First-principles data

low-density a-InGaZnO4 (ρ = 4.75 g/cm³), O atom (bonded to 2 In and 1 Zn; 3.01 Å from the defect) at an O vacancy (charge +2; the missing O was bonded to 1 In and 2 Zn; nearest metals In at 2.3 Å, Zn at 2.5 Å, Zn at 2.8 Å, Ga at 3.2 Å and Ga at 3.4 Å) by r2SCAN (remark: not checked against measurements; a learned potential made the glass; without the cell's charged background, about 0.2 eV higher per unit of positive charge; with the core hole its sign may differ) => initial-state O 1s core-level shift (CLS) from the mean O binding energy in the defect-free film 0.32 eV, initial-state contribution to the O 1s binding energy shift, referenced to the same atom with no defect present 1.09 eV